Computed values

compound; symmetry; system; method; remark; result
rhombohedral N1 Te2 Ti1 Zr1; R3m; -; optB88-vdW; -; mean density of states in a window of roughly ±0.2 eV centred on E_F 0.401 states/eV per atom
2H-LaBr2; -; isolated sheet, 2 ML; LDA; -; mean density of states in a window of roughly ±0.2 eV centred on E_F 1.432 states/eV per atom
CoMn; R-3m; (10-10) surface, 4.9 Å film; PBE; doubtful; mean density of states in a window of roughly ±0.2 eV centred on E_F 1.925 states/eV per atom
YBr; P-3m1; sheet, 2 layers; LDA; -; mean density of states in a window of roughly ±0.2 eV centred on E_F 1.374 states/eV per atom
hcp Au; -; (0001) surface plane, slab thickness = 7.3 Å; revPBE+D3(BJ); doubtful; mean density of states in a window of roughly ±0.2 eV centred on E_F 0.315 states/eV per atom
hcp In; P63/mmc; (0001) surface, 10.5 Å film; PBEsol; -; mean density of states in a window of roughly ±0.2 eV centred on E_F 0.350 states/eV per atom
tetragonal Ge3 Ir1 La1; I4mm; (100) surface plane, slab thickness = 8.9 Å; PBE; -; mean density of states in a window of roughly ±0.2 eV centred on E_F 0.447 states/eV per atom
Nb; Im-3m; (001) surface, 4.9 Å film; MS2; -; mean density of states in a window of roughly ±0.2 eV centred on E_F 0.907 states/eV per atom
α-Sn; -; (111) surface plane, 11.5 Å thick hydrogen-passivated film; PBE; doubtful; mean density of states in a window of roughly ±0.2 eV centred on E_F 0.030 states/eV per atom
trigonal Hf1 Te2; P-3m1; -; LDA (VWN); -; "mean density of states in a window of roughly ±0.2 eV centred on E_F 0.309 states/eV per atom; average v_F 5.219 10⁵ m/s"
C1 Ta2; -; (10-10) slab, ~11 Å thick; PBEsol; -; mean density of states in a window of roughly ±0.2 eV centred on E_F 0.690 states/eV per atom
MnP-type PdGe; -; (001) surface plane, slab thickness = 12.7 Å; LDA; -; mean density of states in a window of roughly ±0.2 eV centred on E_F 0.492 states/eV per atom
bcc Cr; -; (001) surface plane, slab thickness = 7.0 Å; vdW-DF2; doubtful; "mean density of states in a window of roughly ±0.2 eV centred on E_F 0.665 states/eV per atom; near-E_F spin polarization 34.84 %; highest spin moment of any atom 2.644 μ_B"
tetragonal ordered Hf0.5Zr0.5N; P4/mmm; (110) surface plane, slab thickness = 6.9 Å; PBE; -; mean density of states in a window of roughly ±0.2 eV centred on E_F 0.378 states/eV per atom
α-MoSi2; -; -; rVV10; -; mean density of states in a window of roughly ±0.2 eV centred on E_F 0.085 states/eV per atom
L12 Fe3Pd; -; -; r²SCAN; -; "mean density of states in a window of roughly ±0.2 eV centred on E_F 0.971 states/eV per atom; average v_F 3.141 10⁵ m/s; near-E_F spin polarization -74.93 %; highest spin moment of any atom 3.036 μ_B"
LiAl3; -; (111) film, about 12 Å thick, with In for the outermost Al; revPBE; -; mean density of states in a window of roughly ±0.2 eV centred on E_F 0.393 states/eV per atom
tetragonal Al4 Ba1; I4/mmm; (100) surface plane, slab thickness = 9.2 Å; RPBE; doubtful; mean density of states in a window of roughly ±0.2 eV centred on E_F 0.481 states/eV per atom
hexagonal Al1 Ni1 Y1; P-62m; (10-10) surface plane, slab thickness = 12.1 Å; WC; -; mean density of states in a window of roughly ±0.2 eV centred on E_F 0.863 states/eV per atom
CaBe2Ge2; P4/nmm; -; r²SCAN+D3(BJ); -; mean density of states in a window of roughly ±0.2 eV centred on E_F 0.124 states/eV per atom
C49 TiSi2; -; (001) surface plane, slab thickness = 3.5 Å; revPBE; -; mean density of states in a window of roughly ±0.2 eV centred on E_F 0.677 states/eV per atom
TiAl2; -; (010) film, about 12 Å thick, with Ir for the outermost Al; PBEsol; -; mean density of states in a window of roughly ±0.2 eV centred on E_F 0.716 states/eV per atom
orthorhombic Pb1 Sn1; Pmma; -; PBE; -; mean density of states in a window of roughly ±0.2 eV centred on E_F 0.176 states/eV per atom
rhombohedral ordered PtS0.5Te0.5; R3m; isolated sheet, 3 ML; optB88-vdW; -; mean density of states in a window of roughly ±0.2 eV centred on E_F 0.535 states/eV per atom
SnGe; P63/mmc; -; LDA; doubtful; mean density of states in a window of roughly ±0.2 eV centred on E_F 0.501 states/eV per atom
orthorhombic Ce1 La1 Te6; Amm2; -; r²SCAN; doubtful; "mean density of states in a window of roughly ±0.2 eV centred on E_F 0.342 states/eV per atom; near-E_F spin polarization 43.69 %"
orthorhombic Pd1 Si2 Ti1; Pmn2_1; -; PBEsol; -; mean density of states in a window of roughly ±0.2 eV centred on E_F 0.421 states/eV per atom
cubic Zr; Fm-3m; (001) surface plane, slab thickness = 8.9 Å; r²SCAN; -; mean density of states in a window of roughly ±0.2 eV centred on E_F 1.903 states/eV per atom
orthorhombic Ge1 Ni1 Pd1 Si1; Pmn2_1; (100) surface plane, slab thickness = 5.2 Å; LDA; -; mean density of states in a window of roughly ±0.2 eV centred on E_F 0.420 states/eV per atom
orthorhombic Fe1 Sc1 Ta1; Fmmm; (110) surface plane, slab thickness = 6.8 Å; PBEsol; doubtful; mean density of states in a window of roughly ±0.2 eV centred on E_F 1.343 states/eV per atom
Pt; -; (001) surface plane, slab thickness = 9.9 Å; PBE+rVV10L; -; mean density of states in a window of roughly ±0.2 eV centred on E_F 1.843 states/eV per atom
orthorhombic Co1 Ni1 Si2; Pmn2_1; (100) surface plane, slab thickness = 9.5 Å; vdW-DF-C09; -; mean density of states in a window of roughly ±0.2 eV centred on E_F 0.431 states/eV per atom